DFT results

Task: estimate the rev-vdW-DF2 result for CuSnO2 (Pm, monoclinic).
Answer: density of states within about 0.2 eV of the Fermi level 0.301 states/eV per atom and mean Fermi velocity 3.505 10⁵ m/s

Q: What does PBE give for InS (Fm-3m, cubic) (under 1 GPa pressure)?
A: The density of states within about 0.2 eV of the Fermi level is 0.502 states/eV per atom.

Q: What does PBEsol give for NaBiH6 (R-3, rhombohedral) (ε_biax = +0.75% in the (0001) plane) (remark: doubtful)?
A: The density of states within about 0.2 eV of the Fermi level is 0.074 states/eV per atom.

Q: What does PBE give for Co2ZrSi2 (I4/mmm, tetragonal)?
A: The density of states within about 0.2 eV of the Fermi level is 0.532 states/eV per atom, the Drude plasma energy (mean over directions) is 4.301 eV, the Drude plasma energy (in the basal plane) is 3.595 eV, the Drude plasma energy (along c) is 5.445 eV, the resistivity times mean free path, ρλ (mean over directions) is 12.59 10⁻¹⁶ Ω m² and the resistivity times mean free path, ρλ (in the basal plane) is 16.66 10⁻¹⁶ Ω m².

Task: estimate the PBEsol result for SrCoNO2 (P4/mmm, tetragonal) ([110] axis strained uniaxially by +1.6%).
Answer: density of states within about 0.2 eV of the Fermi level 0.737 states/eV per atom, energy relative to the unstrained cell 1.783 meV/atom and uniaxial stress, positive in tension 3.526 GPa

Q: What does PBEsol give for BaCo2CN (Fmmm, orthorhombic) (ε_biax = +1.5% in the (001) plane)?
A: The density of states within about 0.2 eV of the Fermi level is 0.559 states/eV per atom, the energy relative to the unstrained cell is 9.930 meV/atom and the mean in-plane stress, positive in tension is 6.262 GPa.

Q: What does PBE give for NbMoRu6 (P4/mmm, tetragonal) (ε_biax = +3% in the (001) plane)?
A: The density of states within about 0.2 eV of the Fermi level is 1.099 states/eV per atom, the energy relative to the unstrained cell is 28.05 meV/atom and the mean in-plane stress, positive in tension is 10.05 GPa.

Q: What does LAK give for rock-salt TiN (Fm-3m, cubic)?
A: The density of states within about 0.2 eV of the Fermi level is 0.392 states/eV per atom and the mean Fermi velocity is 7.586 10⁵ m/s.

Task: estimate the PBE result for Hg2AsI (R3m, rhombohedral) (at the lattice parameters of Cd2AsI).
Answer: density of states within about 0.2 eV of the Fermi level 0.087 states/eV per atom

Task: estimate the GFN1-xTB (tight binding) result for rock-salt GeC (Fm-3m, cubic).
Answer: density of states within about 0.2 eV of the Fermi level 0.469 states/eV per atom, mean Fermi velocity 5.410 10⁵ m/s, shear modulus (Hill average) 106.6 GPa, Young's modulus (Hill average) 262.8 GPa, elastic constant C11 291.3 GPa and elastic constant C12 100.6 GPa

Q: What does LDA give for AgIn3O2 (R-3m, rhombohedral)?
A: The density of states within about 0.2 eV of the Fermi level is 0.470 states/eV per atom.

Task: estimate the PBE result for a two-dimensional structure of TaVS2Se2 (remark: doubtful).
Answer: density of states within about 0.2 eV of the Fermi level 0.468 states/eV per atom

Q: What does rev-vdW-DF2 give for WOTe (P-6m2, hexagonal)?
A: The density of states within about 0.2 eV of the Fermi level is 0.271 states/eV per atom.

Task: estimate the PBE result for α-Sn (Fd-3m, cubic) (+3% uniaxial deformation along [111], cell otherwise fixed).
Answer: density of states within about 0.2 eV of the Fermi level 0.078 states/eV per atom

Task: estimate the PBEsol result for CoNiGeS4 (Cm, monoclinic) (at the lattice parameters of CoNiSnS4).
Answer: density of states within about 0.2 eV of the Fermi level 0.469 states/eV per atom

Q: What does LDA give for TiNbRu4 (F-43m)?
A: The density of states within about 0.2 eV of the Fermi level is 1.176 states/eV per atom.

Q: What does PBEsol give for MnP-type NiSi (Pnma, orthorhombic) ([010] axis strained uniaxially by -1%)?
A: The density of states within about 0.2 eV of the Fermi level is 0.247 states/eV per atom, the energy relative to the unstrained cell is 0.395 meV/atom and the uniaxial stress, positive in tension is -1.201 GPa.

Q: What does PBEsol give for Mn2CoNiSb2 (R3m, rhombohedral) (under 3 GPa pressure)?
A: The density of states within about 0.2 eV of the Fermi level is 0.343 states/eV per atom, the spin polarisation near the Fermi level is 98.81 % and the largest spin moment on one atom is 3.358 μB.

Task: estimate the r2SCAN result for MnS (P63/mmc, hexagonal) (under 5 GPa pressure).
Answer: density of states within about 0.2 eV of the Fermi level 0.102 states/eV per atom and largest spin moment on one atom 3.497 μB
In experiments on MnS (α, Fm-3m) at ambient pressure, the ordered moment is 5 μB (for Mn, 4.2 K).

Task: estimate the PBE result for a two-dimensional structure of WNbS2Te2.
Answer: density of states within about 0.2 eV of the Fermi level 0.637 states/eV per atom

Task: estimate the BLYP result for WCrSi4 (Cmmm).
Answer: density of states within about 0.2 eV of the Fermi level 0.093 states/eV per atom

Task: estimate the LDA result for NiCu2Zn (P4/mmm, tetragonal).
Answer: density of states within about 0.2 eV of the Fermi level 0.261 states/eV per atom and mean Fermi velocity 6.586 10⁵ m/s

Q: What does r2SCAN give for HfTeSe (P3m1, trigonal)?
A: The density of states within about 0.2 eV of the Fermi level is 0.137 states/eV per atom.

Task: estimate the PBEsol result for SnCdSeTe (R3m, rhombohedral).
Answer: density of states within about 0.2 eV of the Fermi level 0.208 states/eV per atom and mean Fermi velocity 5.035 10⁵ m/s

Q: What does r2SCAN give for InSn (P3m1)?
A: The density of states within about 0.2 eV of the Fermi level is 0.468 states/eV per atom and the mean Fermi velocity is 10.13 10⁵ m/s.

Task: estimate the AM05 result for CeCu2Ge2 (I4/mmm, tetragonal) (remark: doubtful).
Answer: density of states within about 0.2 eV of the Fermi level 1.177 states/eV per atom and spin polarisation near the Fermi level 62.17 %

Task: estimate the r2SCAN result for Si5C3Ge2 (I-4m2) (at 3 GPa).
Answer: density of states within about 0.2 eV of the Fermi level 0.151 states/eV per atom

Q: What does SCAN give for HfTiGe2Si2 (C2, monoclinic) ([001] axis strained uniaxially by -0.8%)?
A: The density of states within about 0.2 eV of the Fermi level is 0.325 states/eV per atom.

Task: estimate the SCAN result for PtNi3 (Cmmm, orthorhombic).
Answer: density of states within about 0.2 eV of the Fermi level 0.870 states/eV per atom, mean Fermi velocity 3.168 10⁵ m/s, spin polarisation near the Fermi level -62.58 % and largest spin moment on one atom 0.947 μB

Task: estimate the PBEsol result for CsCl-type MgLa.
Answer: density of states within about 0.2 eV of the Fermi level 1.008 states/eV per atom and mean Fermi velocity 3.741 10⁵ m/s

Task: estimate the PBEsol result for Ni2AsSb (P-6m2, hexagonal).
Answer: density of states within about 0.2 eV of the Fermi level 0.521 states/eV per atom and mean Fermi velocity 5.847 10⁵ m/s

Q: What does PBE give for NbRh (Pmma, orthorhombic) ([010] axis strained uniaxially by +1%)?
A: The density of states within about 0.2 eV of the Fermi level is 1.044 states/eV per atom and the mean Fermi velocity is 3.906 10⁵ m/s.